Ag_{Ti} in rutile (titanium dioxide) (charge -2, spin 1/2, about C2h symmetry, nucleus: Ti with 6 O at 1.85 to 2.00 Å, 3.58 Å from the atom with the most spin, mean of 4 alike) was studied in DD-PBE0 on HSE06 geometries (remark: hardly checked against measurements for such a metal), where its isotropic part of the ⁴⁷Ti hyperfine tensor equals 0.34 MHz and its axial component of the ⁴⁷Ti hyperfine tensor, (A∥ − a_iso)/2 equals -0.23 MHz.